Calculated properties

| formula | symmetry | method | result |
|---|---|---|---|
| Bi<sub>2</sub>La<sub>6</sub>PTe<sub>3</sub> | C2/m, monoclinic | r²SCAN+rVV10 | states at the Fermi level 0.41 per eV per atom |
| Cr<sub>4</sub>InS<sub>8</sub> | F-43m, cubic | HSE06 | calculated gap of one spin 1.93 eV |
| strontium molybdate(IV) | P2<sub>1</sub>/m, monoclinic | r²SCAN+U | elastic constant (C44) 65.4 GPa; elastic constant (C55) 108 GPa; elastic constant (C66) 65.0 GPa; elastic constant (C15) 12.2 GPa; elastic constant (C25) -3.0 GPa; elastic constant (C35) 10.0 GPa |
| Rh<sub>2</sub>Mg<sub>11</sub> | I-43m, cubic | r²SCAN | states at the Fermi level per eV per atom of its element (Rh 4d) 0.47 |
| InZnTi<sub>4</sub>N<sub>2</sub> | P-6m2, hexagonal | r²SCAN | interband ε2 (3 eV) 14; interband ε2 (5 eV) 11 |
| Nb<sub>6</sub>CS<sub>2</sub> | P2<sub>1</sub>/c, monoclinic | r²SCAN | interband ε2 (3 eV) 19; interband ε2 (5 eV) 10 |
| cubic double perovskite ReZnBa<sub>2</sub>O<sub>6</sub> | - | r²SCAN shifted to the HSE06 gap | refractive index at long wavelengths 3.18; electronic permittivity 10.1; refractive index at 589 nm 0.02; onset of direct absorption at 1 per μm 1.39 eV; calculated onset above band gap 0.03 eV; onset of direct absorption at 10 per μm 1.39 eV |
| CuGaCOCl4 | P-1 | r²SCAN+rVV10 | elastic constant (C24) 0.6 GPa; elastic constant (C25) -0.5 GPa; elastic constant (C26) 2.0 GPa; elastic constant (C34) -0.3 GPa; elastic constant (C35) 0.6 GPa; elastic constant (C36) 0.7 GPa |
| Ag2US3 | C2/m | r²SCAN | volume 23 Å³ per atom |
| Al<sub>3</sub>Co<sub>2</sub>Si | Fd-3m, cubic | r²SCAN | states at the Fermi level 0.24 per eV per atom |
| Ru<sub>2</sub>Y<sub>2</sub>CP<sub>2</sub> | C2/m, monoclinic | r²SCAN | formation energy -1.0 eV per atom |
| AlInCo<sub>2</sub>Fe<sub>2</sub>Ti<sub>2</sub> | P-4m2, tetragonal | r²SCAN | field gradient Vzz (In) 1.87 ×10²¹ V/m²; field gradient's asymmetry (In) 0.00; quadrupole coupling size (In) 34.9 MHz; highest NQR line (In) 5.82 MHz; field gradient Vzz (Al) 0.20 ×10²¹ V/m²; field gradient's asymmetry (Al) 0.00 |
| Al<sub>4</sub>BaSe<sub>7</sub> | Pmn2<sub>1</sub>, orthorhombic | r²SCAN+rVV10 | nearest neighbours (Al–Se) 2.35 Å; nearest neighbours (Ba–Se) 3.51 Å |
| barytocalcite barium calcium carbonate | - | r²SCAN + SOC | valence spin splitting 0.00 meV; valence spin splitting coefficient α 0.00 eV Å; conduction spin splitting 0.00 meV; conduction spin splitting coefficient α 0.00 eV Å |
| SrNiCu2Ga4 | R-3m | r²SCAN | electrons per atom (filled shells, Ga 4p) 2.5; band centre from the Fermi level (filled shells, Ga 4p) -3.50 eV |
| Pt<sub>4</sub>Mg<sub>4</sub>Sc<sub>5</sub> | I4/m, tetragonal | r²SCAN | electrons per atom (filled shells, Sc 3d) 1.9; band centre from the Fermi level (filled shells, Sc 3d) -2.09 eV; electrons per atom (filled shells, Pt 5d) 9.2; band centre from the Fermi level (filled shells, Pt 5d) -3.74 eV |